First-principles data

* Th at the Ir Σ3 (111)[1-10] symmetric tilt GB (fcc), substituting for Ir on the boundary plane, one solute atom per 0.77 nm²: r²SCAN (remark: this method missed its lab check) energy change on moving the solute from a substitutional site in bulk Ir to the segregation site 0.02 eV